At the r²SCAN+rVV10 level, polar o-ZrO2 co-doped with cation-site Y (3.12%) and anion-site H (1.56%) (stress-free, one quasi-random Zr31YO63H cell) (remark: not checked against measurements) shows a lattice constant a of 5.274 Å, a lattice constant b of 5.068 Å and a lattice constant c of 5.093 Å.

At the DFT-LDA level, (Ca, Zr) co-doped layered hexagonal AlN with 8.33% Ca and 8.33% Zr on the cation sites, layers held flat (clamped to the wurtzite phase's (0001) plane at -1% biaxial strain, one quasi-random Al40Ca4Zr4N48 cell) (remark: not checked against measurements) shows a lattice constant a of 3.157 Å and a lattice constant c of 4.546 Å.

Experimentally, AlAs (zincblende, F-43m) at ambient pressure has a = 5.661 Å (298 K). According to r²SCAN, AlAs (aluminum arsenide) (No. 216) (under a constant hydrostatic pressure of 8 GPa) has a lattice constant a of 5.512 Å.

At the GGA-PBEsol level, ZrO2 (polar orthorhombic Pca2₁) doped with Sc on 12.5% of the cation sublattice and charge-balanced by vacancies on 3.12% of O sites ((111) film at 0% biaxial strain, one quasi-random Zr28Sc4O62 cell) (remark: not checked against measurements; the polar phase is strongly distorted) shows a lattice constant a of 5.219 Å, a lattice constant b of 5.053 Å and a lattice constant c of 5.096 Å.

At the GGA-PBEsol level, beryllium and tin co-doped zinc blende GaN, 4.17 at.% Be and 4.17 at.% Sn on the cation sublattice (stress-free, one quasi-random Ga44Be2Sn2N48 cell) (remark: not checked against measurements) shows a lattice constant a of 4.497 Å.

According to GGA-PBEsol, ZB AlN containing 25% dysprosium (cation basis) (stress-free, one quasi-random Al36Dy12N48 cell) (remark: not checked against measurements) has a lattice constant a of 4.585 Å.

At the DFT-LDA level, perovskite SrHfO3 with 2 Na substituting for Sr and 1 O vacancy per 8 formula units (lowest arrangement found, stress-free, space group Pm, pseudocubic axes a ≤ b ≤ c) (remark: not checked against measurements) shows a lattice constant a of 4.004 Å, a lattice constant b of 4.023 Å, a lattice constant c of 4.048 Å, a volume per formula unit of 65.20 Å³, a mean bond angle at the anions that join octahedra of 155.3 degrees and a largest deviation of a cell angle from 90° of 0.5 degrees.

At the r²SCAN level, magnesium and tantalum co-doped zinc blende GaN, 4.17 at.% Mg and 2.08 at.% Ta on the cation sublattice (stress-free, one quasi-random Ga45Mg2TaN48 cell) (remark: not checked against measurements) shows a lattice constant a of 4.515 Å.

According to r²SCAN, rock salt-type GaN:Be,Hf (12.5% Be, 12.5% Hf, relative to all cations) (stress-free, one quasi-random Ga36Be6Hf6N48 cell) (remark: not checked against measurements) has a lattice constant a of 4.278 Å.

At the GGA-PBEsol level, Mg-doped rock-salt CaO (1 Mg replacing Ca in 16 formula units) (stress-free, space group Im-3m, pseudocubic axes a ≤ b ≤ c) (remark: not checked against measurements) shows a lattice constant a of 4.736 Å, a lattice constant b of 4.736 Å, a lattice constant c of 4.736 Å and a volume per formula unit of 26.55 Å³.

According to r²SCAN, zinc blende ZnS with Mg on 33.3% of the cation sites (stress-free, one quasi-random Zn32Mg16S48 cell) (remark: not checked against measurements) has a lattice constant a of 5.481 Å.

At the DFT-LDA level, a superlattice of alternating (111) layers of perovskite BaTiO3 and BaSnO3 (3 and 1 cation planes in turn, stress-free, space group R-3m, pseudocubic axes a ≤ b ≤ c) (remark: not checked against measurements) shows a lattice constant a of 3.974 Å, a lattice constant b of 3.974 Å, a lattice constant c of 3.974 Å, a volume per formula unit of 62.76 Å³ and a mean bond angle at the anions that join octahedra of 179.9 degrees.

At the r²SCAN+rVV10 level, wurtzite-structure ZnO with 8.33% of its cation sites occupied by Cd ((0001) film at -2% biaxial strain, one quasi-random Zn44Cd4O48 cell) (remark: not checked against measurements) shows a lattice constant a of 3.191 Å and a lattice constant c of 5.346 Å.

According to DFT-LDA, ZnO, layered hexagonal, buckling suppressed by constraint, Ca dopant on 25% of cation sites (clamped to the wurtzite phase's (0001) plane at 0% biaxial strain, one quasi-random Zn36Ca12O48 cell) (remark: not checked against measurements) has a lattice constant a of 3.324 Å and a lattice constant c of 4.756 Å.

At the r²SCAN+rVV10 level, (Mg, W) co-doped layered hexagonal AlN with 6.25% Mg and 2.08% W on the cation sites, layers held flat (stress-free, one quasi-random Al44Mg3WN48 cell) (remark: not checked against measurements) shows a lattice constant a of 3.311 Å and a lattice constant c of 4.157 Å.

At the r²SCAN level, polar o-Hf0.5Zr0.5O2 co-doped with cation-site Y (6.25%) and anion-site H (3.12%) (stress-free, one quasi-random Hf15Zr15Y2O62H2 cell) (remark: not checked against measurements) shows a lattice constant a of 5.274 Å, a lattice constant b of 5.064 Å and a lattice constant c of 5.098 Å.

At the HSE level, Hf0.5Zr0.5O2:(Ga,P) in the polar Pca2₁ phase, on 6.25% and 6.25% of cation sites respectively (stress-free, one quasi-random Hf14Zr14Ga2P2O64 cell) (remark: not checked against measurements) shows a lattice constant a of 5.287 Å, a lattice constant b of 5.029 Å and a lattice constant c of 5.089 Å.

At the r²SCAN level, Na-Sc co-doped wurtzite ZnO with 8.33% Na and 8.33% Sc on the cation sites (stress-free, one quasi-random Zn40Na4Sc4O48 cell) (remark: not checked against measurements) shows a lattice constant a of 3.294 Å and a lattice constant c of 5.199 Å.

At the GGA-PBEsol level, layered hexagonal (held flat) AlN with In on 16.7% of the cation sites and Y on 16.7% of the cation sites (stress-free, one quasi-random Al32In8Y8N48 cell) (remark: not checked against measurements) shows a lattice constant a of 3.482 Å and a lattice constant c of 4.485 Å.

At the r²SCAN+rVV10 level, perovskite CaTiO3 with 4 Pb for Ca in 8 formula units (one quasi-random cell, stress-free, space group P42mc, pseudocubic axes a ≤ b ≤ c) (remark: not checked against measurements; functionals give different forms of the perovskite cell; one mode may be slightly unstable) shows a lattice constant a of 3.815 Å, a lattice constant b of 3.815 Å, a lattice constant c of 4.169 Å and a volume per formula unit of 60.68 Å³.

According to r²SCAN, beryllium and zirconium co-doped zinc blende AlN, 4.17 at.% Be and 4.17 at.% Zr on the cation sublattice (stress-free, one quasi-random Al44Be2Zr2N48 cell) (remark: not checked against measurements) has a lattice constant a of 4.384 Å.

At the DFT-LDA level, perovskite SrTiO3 with 2 Er for Ti and 1 O vacancy in 8 formula units (lowest arrangement found, stress-free, space group P1, pseudocubic axes a ≤ b ≤ c) (remark: not checked against measurements) shows a lattice constant a of 3.924 Å, a lattice constant b of 3.924 Å, a lattice constant c of 4.003 Å, a volume per formula unit of 61.63 Å³, a mean bond angle at the anions that join octahedra of 160.5 degrees and a largest deviation of a cell angle from 90° of 0.2 degrees.

According to r²SCAN, layered hexagonal (held flat) AlN with Si on 2.08% of the cation sites and C on 2.08% of the anion sites (stress-free, one quasi-random Al47SiCN47 cell) (remark: not checked against measurements) has a lattice constant a of 3.290 Å and a lattice constant c of 4.150 Å.

According to DFT-LDA, wurtzite-structure ZnS with 41.7% of its cation sites occupied by Cd (stress-free, one quasi-random Zn28Cd20S48 cell) (remark: not checked against measurements) has a lattice constant a of 3.874 Å and a lattice constant c of 6.350 Å.